DFT results

Crystal	Symmetry	Case	Functional	Remark	Result
YRhAuAg	#47	-	PBEsol	doubtful	electronic density of states near the Fermi level (within about 0.4 eV) 0.193 states/eV per atom
CrCo5	C2/m	-	r²SCAN	-	magnetic moment 1.41 μB per atom
Mg₂Zn₃SSe₄	#160	substitutional bismuth on the magnesium site (site 2 of 2), 1 in 8	rev-vdW-DF2	doubtful: it includes the strain energy of another functional's geometry	substitution energy 3.87 eV
HgRhF6	R-3	neutral Hg vacancy, 32-atom cell, from the pure elements	r²SCAN	-	formation enthalpy 3.06 eV
FeCoGa(100) surface	#107	7.1 Å film	PBEsol	-	magnetic moment 1.29 μB per atom
In3GaAs4	Amm2	Cd substituting for In (site 2 of 4), 1 in 12	PBEsol	-	substitution energy 0.72 eV
K₂PtI₂Br₂	#65	-	PBEsol	-	calculated band gap 1.03 eV
MgSc₄ZnO₈	#160	neutral oxygen vacancy (next to 3 Sc and 1 Zn), 28-atom cell	HSE06	-	calculated largest spacing between adjacent energy levels near the Fermi level 2.723 eV; calculated E_gap (HOMO-LUMO) 2.723 eV
ZrPdIn₂	#123	neutral zirconium-on-palladium antisite, 32-atom cell	r²SCAN	-	average outward displacement of the defect's nearest neighbors 0.117 Å; maximum host-atom displacement Δr_max 0.118 Å
YPdBi₂(101) surface	#129	8.2 Å film	LDA	-	electronic density of states near the Fermi level (within about 0.2 eV) 0.671 states/eV per atom
GaAl₂BAs₄	#25	neutral arsenic-on-aluminum antisite, 64-atom cell	r²SCAN+D4	-	total spin moment per cell 0.000 Bohr magnetons; largest local spin magnetic moment μ_spin 0.000 Bohr magnetons
Mg3IrZn8	P3m1	Mn substituting for Mg (next to 4 Mg and 12 Zn), 1 in 9	optB88-vdW	-	electronic density of states near the Fermi level (within about 0.4 eV) 0.270 states/eV per atom; spin polarisation of the electronic states near the Fermi level -20.75 %; total spin moment per cell 2.171 Bohr magnetons; largest local spin magnetic moment μ_spin 3.140 Bohr magnetons